First-principles data

orthorhombic In2 Ir2 Ni1 Si1 Ti3 in Amm2, orthorhombic / DFT-PBEsol / volume per atom: 15.3 Å³ per atom
trigonal La1 Li2 Na1 P2 in P-3m1, trigonal / DFT-PBEsol / m<sub>h</sub>* (harmonic average over directions): 0.488 mₑ
orthorhombic Hf1 Se10 Zr1 in Amm2, orthorhombic, (001) in-plane biaxial strain of -2.4% / r2SCAN+D3(BJ) / volume per atom: 25.1 Å³ per atom
YLuN2 in P-3m1, at 4 GPa / MS1 / median optical transition energy: 3.630 eV